When a free-standing [100] NW (diameter 0.42 nm) of SiTi (space group Pnma, No. 62) (longitudinal transport at 300 K, one 6-atom Ti<sub>3</sub>Si<sub>3</sub> unit per period) is calculated with DFT (r2SCAN) (remark: not checked against measurements; partly reconstructed from the ideal cut; magnetic here, unlike the bulk, perhaps spuriously), the Sharvin conductance at a Fermi-level offset of -0.2 eV is 0.465 G₀, the Sharvin conductance at a Fermi-level offset of -0.1 eV is 0.0388 G₀, the Sharvin conductance at a Fermi-level offset of +0.1 eV is 0.0685 G₀ and the Sharvin conductance at a Fermi-level offset of +0.2 eV is 0.442 G₀. We ran scalar-relativistic CCSD(T) on the Si–Sn pair (neutral atoms, isolated) (lowest electronic state found, relative to the separated-atom limit) (remark: not checked against measurements) and found that its interatomic potential at 1.3 Å is 30.85 eV, its interatomic potential at 1.4 Å is 20.23 eV, its interatomic potential at 1.5 Å is 12.89 eV, its interatomic potential at 1.6 Å is 7.764 eV, its interatomic potential at 1.8 Å is 1.779 eV and its interatomic potential at 2 Å is -0.833 eV.